Calculated properties

compound & space group & method & remark & result \\
\hline
NbPSe & Immm & DFT-r2SCAN & metallic, and in good metals electrons carry most of the heat & electronic thermal conductivity κ_e at 300 K estimated using the Wiedemann-Franz law 13 W/m-K; ratio of bulk to shear moduli (K/G) 1.67; longitudinal wave speed c_L 6.14 km s⁻¹; transverse sound velocity 3.54 km s⁻¹; average elastic wave velocity v_m 3.93 km s⁻¹; T_D 450 K; κ_min 1.1 W/m-K \\
ZrNiP2 & P4/nmm & DFT-r2SCAN & metallic, and in good metals electrons carry most of the heat & electronic thermal conductivity κ_e at 300 K estimated using the Wiedemann-Franz law 28 W/m-K; ratio of bulk to shear moduli (K/G) 1.98; longitudinal wave speed c_L 6.68 km s⁻¹; transverse sound velocity 3.67 km s⁻¹; average elastic wave velocity v_m 4.09 km s⁻¹; T_D 500 K; κ_min 1.3 W/m-K \\
HfZrMoRh & P4mm & DFT-r2SCAN & metallic, and in good metals electrons carry most of the heat & electronic thermal conductivity κ_e at 300 K estimated using the Wiedemann-Franz law 28 W/m-K; ratio of bulk to shear moduli (K/G) 3.25; longitudinal wave speed c_L 4.75 km s⁻¹; transverse sound velocity 2.22 km s⁻¹; average elastic wave velocity v_m 2.50 km s⁻¹; T_D 285 K; κ_min 0.75 W/m-K \\
Mg3RhAg2 & P4/mmm & DFT-r2SCAN & metallic, and in good metals electrons carry most of the heat & electronic thermal conductivity κ_e at 300 K estimated using the Wiedemann-Franz law 130 W/m-K; ratio of bulk to shear moduli (K/G) 2.00; longitudinal wave speed c_L 4.65 km s⁻¹; transverse sound velocity 2.55 km s⁻¹; average elastic wave velocity v_m 2.84 km s⁻¹; T_D 329 K; κ_min 0.82 W/m-K \\
Ti3WRu2 & P4/mmm & DFT-r2SCAN & metallic, and in good metals electrons carry most of the heat & electronic thermal conductivity κ_e at 300 K estimated using the Wiedemann-Franz law 65 W/m-K; ratio of bulk to shear moduli (K/G) 2.25; longitudinal wave speed c_L 5.97 km s⁻¹; transverse sound velocity 3.15 km s⁻¹; average elastic wave velocity v_m 3.53 km s⁻¹; T_D 427 K; κ_min 1.1 W/m-K \\
MgMnPt6 & P4/mmm & DFT-r2SCAN & metallic, and in good metals electrons carry most of the heat & Wiedemann–Franz estimate of the electron thermal conductivity in PBEsol at 300 K 52 W/m-K; ratio of bulk to shear moduli (K/G) 2.40; longitudinal wave speed c_L 4.41 km s⁻¹; transverse sound velocity 2.28 km s⁻¹; average elastic wave velocity v_m 2.55 km s⁻¹; T_D 308 K; κ_min 0.82 W/m-K \\
BaPd4B & Pnma & DFT-r2SCAN & metallic, and in good metals electrons carry most of the heat & electronic thermal conductivity κ_e at 300 K estimated using the Wiedemann-Franz law 30 W/m-K; ratio of bulk to shear moduli (K/G) 2.64; longitudinal wave speed c_L 4.16 km s⁻¹; transverse sound velocity 2.09 km s⁻¹; average elastic wave velocity v_m 2.34 km s⁻¹; T_D 269 K; κ_min 0.69 W/m-K \\
MoSi2-type Zr2Pd & I4/mmm & DFT-r2SCAN & metallic, and in good metals electrons carry most of the heat & electronic thermal conductivity κ_e at 300 K estimated using the Wiedemann-Franz law 35 W/m-K; ratio of bulk to shear moduli (K/G) 2.59; longitudinal wave speed c_L 4.96 km s⁻¹; transverse sound velocity 2.51 km s⁻¹; average elastic wave velocity v_m 2.81 km s⁻¹; T_D 308 K; κ_min 0.75 W/m-K \\
Ni6Zn2N & P4/mmm & DFT-r2SCAN & metallic, and in good metals electrons carry most of the heat & Wiedemann–Franz estimate of the electron thermal conductivity in PBEsol at 300 K 14 W/m-K; ratio of bulk to shear moduli (K/G) 2.56; longitudinal wave speed c_L 5.92 km s⁻¹; transverse sound velocity 3.00 km s⁻¹; average elastic wave velocity v_m 3.37 km s⁻¹; T_D 456 K; κ_min 1.4 W/m-K \\
TiMoZn4 & F-43m & DFT-r2SCAN & metallic, and in good metals electrons carry most of the heat & electronic thermal conductivity κ_e at 300 K estimated using the Wiedemann-Franz law 16 W/m-K; ratio of bulk to shear moduli (K/G) 1.70; longitudinal wave speed c_L 5.84 km s⁻¹; transverse sound velocity 3.35 km s⁻¹; average elastic wave velocity v_m 3.72 km s⁻¹; T_D 460 K; κ_min 1.2 W/m-K \\
YHfAu4 & P4/mmm & DFT-r2SCAN & metallic, and in good metals electrons carry most of the heat & electronic thermal conductivity κ_e at 300 K estimated using the Wiedemann-Franz law 40 W/m-K; ratio of bulk to shear moduli (K/G) 2.71; longitudinal wave speed c_L 3.72 km s⁻¹; transverse sound velocity 1.85 km s⁻¹; average elastic wave velocity v_m 2.08 km s⁻¹; T_D 230 K; κ_min 0.57 W/m-K \\
Pd5InAs & P4/mmm & DFT-r2SCAN & metallic, and in good metals electrons carry most of the heat & electronic thermal conductivity κ_e at 300 K estimated using the Wiedemann-Franz law 57 W/m-K; ratio of bulk to shear moduli (K/G) 2.71; longitudinal wave speed c_L 4.75 km s⁻¹; transverse sound velocity 2.36 km s⁻¹; average elastic wave velocity v_m 2.65 km s⁻¹; T_D 312 K; κ_min 0.83 W/m-K \\
Sc3AlO & Pm-3m & DFT-r2SCAN & metallic, and in good metals electrons carry most of the heat & electronic thermal conductivity κ_e at 300 K estimated using the Wiedemann-Franz law 23 W/m-K; ratio of bulk to shear moduli (K/G) 1.55; longitudinal wave speed c_L 7.58 km s⁻¹; transverse sound velocity 4.46 km s⁻¹; average elastic wave velocity v_m 4.95 km s⁻¹; T_D 576 K; κ_min 1.4 W/m-K \\
BaPtZn & P6_3/mmc & DFT-r2SCAN & metallic, and in good metals electrons carry most of the heat & electronic thermal conductivity κ_e at 300 K estimated using the Wiedemann-Franz law 44 W/m-K; ratio of bulk to shear moduli (K/G) 2.67; longitudinal wave speed c_L 3.22 km s⁻¹; transverse sound velocity 1.61 km s⁻¹; average elastic wave velocity v_m 1.80 km s⁻¹; T_D 181 K; κ_min 0.41 W/m-K \\
ScCoC2 & P4/nmm & DFT-r2SCAN & metallic, and in good metals electrons carry most of the heat & electronic thermal conductivity κ_e at 300 K estimated using the Wiedemann-Franz law 64 W/m-K; ratio of bulk to shear moduli (K/G) 1.88; longitudinal wave speed c_L 8.33 km s⁻¹; transverse sound velocity 4.65 km s⁻¹; average elastic wave velocity v_m 5.17 km s⁻¹; T_D 715 K; κ_min 2.1 W/m-K \\
Sc2PtCuAl4 & Amm2 & DFT-r2SCAN & metallic, and in good metals electrons carry most of the heat & electronic thermal conductivity κ_e at 300 K estimated using the Wiedemann-Franz law 31 W/m-K; ratio of bulk to shear moduli (K/G) 1.61; longitudinal wave speed c_L 6.11 km s⁻¹; transverse sound velocity 3.56 km s⁻¹; average elastic wave velocity v_m 3.95 km s⁻¹; T_D 460 K; κ_min 1.1 W/m-K \\
Zr6CuBi2 & P-62m & DFT-r2SCAN & metallic, and in good metals electrons carry most of the heat & electronic thermal conductivity κ_e at 300 K estimated using the Wiedemann-Franz law 12 W/m-K; ratio of bulk to shear moduli (K/G) 1.82; longitudinal wave speed c_L 4.74 km s⁻¹; transverse sound velocity 2.67 km s⁻¹; average elastic wave velocity v_m 2.97 km s⁻¹; T_D 314 K; κ_min 0.71 W/m-K \\
HfZrAg2 & P4mm & DFT-r2SCAN & metallic, and in good metals electrons carry most of the heat & electronic thermal conductivity κ_e at 300 K estimated using the Wiedemann-Franz law 44 W/m-K; ratio of bulk to shear moduli (K/G) 2.29; longitudinal wave speed c_L 4.32 km s⁻¹; transverse sound velocity 2.27 km s⁻¹; average elastic wave velocity v_m 2.54 km s⁻¹; T_D 280 K; κ_min 0.68 W/m-K \\
La2Rh3Ge & R-3m & DFT-r2SCAN & metallic, and in good metals electrons carry most of the heat & electronic thermal conductivity κ_e at 300 K estimated using the Wiedemann-Franz law 25 W/m-K; ratio of bulk to shear moduli (K/G) 3.59; longitudinal wave speed c_L 4.28 km s⁻¹; transverse sound velocity 1.93 km s⁻¹; average elastic wave velocity v_m 2.18 km s⁻¹; T_D 243 K; κ_min 0.64 W/m-K \\
YMgAl4 & Immm & DFT-r2SCAN & metallic, and in good metals electrons carry most of the heat & Wiedemann–Franz estimate of the electron thermal conductivity in PBEsol at 300 K 47 W/m-K; ratio of bulk to shear moduli (K/G) 1.24; longitudinal wave speed c_L 6.79 km s⁻¹; transverse sound velocity 4.23 km s⁻¹; average elastic wave velocity v_m 4.66 km s⁻¹; T_D 512 K; κ_min 1.2 W/m-K \\
ScRhCu2 & P4/mmm & DFT-r2SCAN & metallic, and in good metals electrons carry most of the heat & electronic thermal conductivity κ_e at 300 K estimated using the Wiedemann-Franz law 66 W/m-K; ratio of bulk to shear moduli (K/G) 2.37; longitudinal wave speed c_L 5.36 km s⁻¹; transverse sound velocity 2.78 km s⁻¹; average elastic wave velocity v_m 3.12 km s⁻¹; T_D 386 K; κ_min 1.0 W/m-K \\
MgZnGaAl2 & I4mm & DFT-r2SCAN & metallic, and in good metals electrons carry most of the heat & electronic thermal conductivity κ_e at 300 K estimated using the Wiedemann-Franz law 79 W/m-K; ratio of bulk to shear moduli (K/G) 1.72; longitudinal wave speed c_L 5.71 km s⁻¹; transverse sound velocity 3.27 km s⁻¹; average elastic wave velocity v_m 3.63 km s⁻¹; T_D 412 K; κ_min 0.99 W/m-K \\
LaRhSiN & P4/nmm & DFT-r2SCAN & metallic, and in good metals electrons carry most of the heat & electronic thermal conductivity κ_e at 300 K estimated using the Wiedemann-Franz law 19 W/m-K; ratio of bulk to shear moduli (K/G) 2.02; longitudinal wave speed c_L 6.07 km s⁻¹; transverse sound velocity 3.32 km s⁻¹; average elastic wave velocity v_m 3.70 km s⁻¹; T_D 433 K; κ_min 1.1 W/m-K \\
Sc8CN3 & R-3m & DFT-r2SCAN & metallic, and in good metals electrons carry most of the heat & electronic thermal conductivity κ_e at 300 K estimated using the Wiedemann-Franz law 28 W/m-K; ratio of bulk to shear moduli (K/G) 1.68; longitudinal wave speed c_L 7.23 km s⁻¹; transverse sound velocity 4.16 km s⁻¹; average elastic wave velocity v_m 4.62 km s⁻¹; T_D 543 K; κ_min 1.3 W/m-K \\